Simulation summary

Formula & Space group & Functional & Result \\
\hline
monoclinic Li₄US₄ & C2/m, No. 12 & r²SCAN & electron mass (along b) 5.6 m_e; electron mass (at 11° from the normal to the bc plane) 16 m_e \\
C14H10O4Sn & P-1 & r²SCAN+rVV10 & distance to the next valence band 0.01 eV \\
CaZn2Ge2 & C2/m & r²SCAN & field gradient Vzz (Ca) 0.70 ×10²¹ V/m²; field gradient's asymmetry (Ca) 0.52; quadrupole coupling size (Ca) 0.694 MHz; highest NQR line (Ca) 0.145 MHz; field gradient Vzz (Zn) 1.64 ×10²¹ V/m²; field gradient's asymmetry (Zn) 0.37 \\
Ca2AuIn3 & Pmm2 & r²SCAN & nearest neighbours (Au–In) 2.76 Å; nearest neighbours (In–In) 2.87 Å; nearest neighbours (Ca–Au) 3.21 Å; nearest neighbours (Ca–In) 3.22 Å \\
trigonal Sc₂CBr₂ & P3̄m1, No. 164 & r²SCAN+rVV10 & field gradient Vzz (Sc) 0.30 ×10²¹ V/m²; field gradient's asymmetry (Sc) 0.00; quadrupole coupling size (Sc) 1.62 MHz; highest NQR line (Sc) 0.347 MHz; field gradient Vzz (C) 0.062 ×10²¹ V/m²; field gradient's asymmetry (C) 0.00 \\
tetragonal Na₂CaUS₄ & I4̄m2, No. 119 & r²SCAN & electron mass (in the ab plane) 4.6 m_e; electron mass (along c) 10 m_e \\
trigonal LaGaGe₂ & P3̄m1, No. 164 & r²SCAN & states at the Fermi level 0.53 per eV per atom \\
Sc3Fe7Al2 & R-3m & r²SCAN & mean Bader basin volume (Sc) 11.4 Å³; mean Bader basin volume (Fe) 17.1 Å³; mean Bader basin volume (Al) 10.9 Å³ \\